Calculated properties

Task: estimate the r²SCAN result for WRe5B2 (space group Amm2, #38).
Answer: shear modulus 178.7 GPa and Young's modulus 465 GPa

Task: estimate the r²SCAN result for GdMg2Au3 (space group P-3m1, #164).
Answer: shear modulus 30 GPa and Young's modulus 79 GPa

Task: estimate the r2SCAN+rVV10 result for RbK2AuSi4 (space group P-4m2, #115).
Answer: shear modulus 11.9 GPa and Young's modulus 30.5 GPa

Q: What does r²SCAN give for NaYAsBr (space group P4/mmm, #123)?
A: The shear modulus is 29 GPa and the Young's modulus is 71 GPa.

Task: estimate the r²SCAN result for sodium tetrahydrogallate (NaGaH4) (space group I-42m, #121).
Answer: shear modulus 9.3 GPa and Young's modulus 23 GPa

Task: estimate the r²SCAN result for YNiCuSi2 (space group I-4m2, #119).
Answer: shear modulus 77 GPa and Young's modulus 195 GPa

Q: What does r²SCAN give for Ni7Be3Zn2 (space group P4/mmm, #123)?
A: The shear modulus is 94 GPa and the Young's modulus is 243 GPa.

Task: estimate the r²SCAN result for CeOs3B2 (space group P6/mmm).
Answer: shear modulus 133 GPa and Young's modulus 343 GPa

Q: What does r²SCAN give for NaBaTa2O6 (space group P4/mmm)?
A: The shear modulus is 104 GPa and the Young's modulus is 266 GPa.

Q: What does r²SCAN give for LaCuSb (space group P63/mmc)?
A: The shear modulus is 47 GPa and the Young's modulus is 118 GPa.

Q: What does r2SCAN+rVV10 give for Be2As2O7 (space group Cmmm)?
A: The shear modulus is 114 GPa and the Young's modulus is 285 GPa.

Q: What does r²SCAN give for AgIn3Bi (space group P4/nmm, #129)?
A: The shear modulus is 13 GPa and the Young's modulus is 34 GPa.

Task: estimate the r²SCAN result for MgCuBe (space group Cmcm, #63).
Answer: shear modulus 74 GPa and Young's modulus 177 GPa

Task: estimate the r²SCAN result for Cr2Be3B (space group P63/mmc, #194).
Answer: shear modulus 198 GPa and Young's modulus 407 GPa

Task: estimate the r²SCAN result for Yb4Mg3Al (space group Im-3m, #229).
Answer: shear modulus 24 GPa and Young's modulus 59 GPa

Q: What does r2SCAN+rVV10 give for Na2CuAuO4 (space group P2/c, #13)?
A: The shear modulus is 34 GPa and the Young's modulus is 90 GPa.